First-principles data

* gaseous CuO2, name: copper dioxide: binary-encounter-Bethe (BEB) theory on G0W0 levels//ωB97X-D3(BJ) (remark: not checked against measurements; a ground state's spin is unsure) total electron-impact ionization cross section at 12 eV 0.0502 Å², total electron-impact ionization cross section at 15 eV 0.513 Å², total electron-impact ionization cross section at 20 eV 1.70 Å², total electron-impact ionization cross section at 30 eV 3.43 Å², total electron-impact ionization cross section at 50 eV 5.27 Å², total electron-impact ionization cross section at 70 eV 6.01 Å²
* amorphous In-Ga-Zn oxide (In:Ga:Zn = 1:2:1), O atom (bonded to 1 In and 3 Zn; 3.61 Å from the defect) at an O vacancy holding two H (charge 0; as two H on metals; the missing O was bonded to 2 Ga and 1 Zn; nearest metals Ga at 1.7 Å, Zn at 2.6 Å, Ga at 2.6 Å, Ga at 3.1 Å and Ga at 3.1 Å): HSE06 on r2SCAN geometries (remark: such values missed their lab check; a learned potential made the glass; includes a lasting rearrangement of the glass) quadrupole coupling C_Q of ¹⁷O -2.26 MHz
* a-InGaZnO4 (6.9 OH/nm²), band of the Al-O stretch of OH bonded to Al and In (2 modes per cell) at the reacting site before the step O-H* + O-AlMe2* → (O)2AlMe* + CH4 (earlier: AlMe3 monomer binds at O-H and loses Me as CH4), cell area 1.2 nm²: r2SCAN+rVV10 (remark: not checked against measurements; one small patch, and a learned potential made the glass; noisy force constants) infrared intensity (per cell, field normal to the surface) 13 km/mol
* NbAs (I41md), free-standing 0.68 nm thick (112) film, 6 atomic layers, unlike faces with the top one Nb-terminated, with 3.2 O atoms/nm² adsorbed in an ordered layer on the top face, 300 K, current along [11-1]: PBEsol + non-self-consistent spin-orbit coupling on rescaled r2SCAN geometries (remark: not checked against measurements; functionals differ widely on its moments) ballistic conductance per width (Fermi level shifted by -0.2 eV) 1.24 G₀/nm, ballistic conductance per width (Fermi level shifted by -0.1 eV) 2.42 G₀/nm, ballistic conductance per width (Fermi level shifted by +0.1 eV) 2.08 G₀/nm, ballistic conductance per width (Fermi level shifted by +0.2 eV) 2.08 G₀/nm